Computed values

The point defect Ti$_{V}$ (site 1 of 2) in V$_5$MoSi$_2$ (#115) (1/20 substitution) was studied in HSE06 hybrid DFT, where its electronic density of states near the Fermi level (within about 0.4 eV) equals 0.789 states/eV per atom.